## TiS2I2, vanadium substitutional on Ti in a sheet, on 1 of 8 sublattice sites
HISS results
E_vac − E_CBM: 4.54 eV

## SiAsS, neutral As vacancy (V_As) in a sheet, 36 atoms per supercell
DFT-HSE06 results
E_vac − E_CBM: 4.67 eV

## Al2GaPSb2 (100) surface (space group Imm2), slab thickness = 8.4 Å
DFT-PBEsol results
E_vac − E_CBM: 4.21 eV

## avogadrite (KBF4), (100) surface plane, slab thickness = 13.0 Å
DFT-HSE06 results
E_vac − E_CBM: 0.52 eV

## FrNa2AsS4 (space group I-42m), (100) surface, 7.2 Å film
SCAN+rVV10 results
E_vac − E_CBM: 3.05 eV

## GaAgP2S6 (space group C2), isolated sheet, number of layers: 1
DFT (LDA) results
E_vac − E_CBM: 4.61 eV

## GeAsSe (space group C2/m), isolated sheet, 2 ML
rVV10 results
E_vac − E_CBM: 4.61 eV

## NpSeO5 (space group P21/m), sheet, 1 layer
rVV10 results
remark: doubtful: the cells may be in different spin or electronic states, so their differences needn't come from the stated change
E_vac − E_CBM: 5.91 eV

## Sc4N2Se3 (010) surface (space group C2/m), slab thickness = 7.3 Å
DFT (LDA) results
E_vac − E_CBM: 3.75 eV

## ReMoTaSe6 (space group Cm), isolated sheet, 2 ML
rVV10 results
remark: doubtful
E_vac − E_CBM: 4.33 eV

## CdBeSSe (11-20) surface (space group P3m1), slab thickness = 9.5 Å
PBEsol+D3(BJ) results
E_vac − E_CBM: 3.69 eV

## Sn3S4Se2 (space group R3), isolated sheet, 3 ML
MS-PBEl results
remark: doubtful
E_vac − E_CBM: 4.80 eV

## α-cristobalite SiO2 (001) surface, slab thickness = 10.6 Å
DFT-r2SCAN results
E_vac − E_CBM: 4.00 eV
experiment: SiO2 (amorphous): electron affinity 0.9 eV (300 K, approximate)

## SrSbO2Cl (010) surface (space group P2_1/m), slab thickness = 4.2 Å
DFT-HSE06 results
E_vac − E_CBM: 2.71 eV

## AuSc3O6 (100) surface (space group P-1), slab thickness = 6.4 Å
DFT-r2SCAN results
E_vac − E_CBM: 3.56 eV

## YSiTe3 (space group P-31m), isolated sheet, 3 ML
optB88-vdW results
E_vac − E_CBM: 4.84 eV